PBEsol on rescaled r2SCAN geometries gives a free-standing 0.65 nm diameter [110] nanowire of P1 Ta1 (space group No. 109) (10-atom Ta$_{5}$P$_{5}$ repeat unit) (remark: this method missed its lab check on elements' work functions; partly reconstructed from the ideal cut) a work function Φ of 4.45 eV.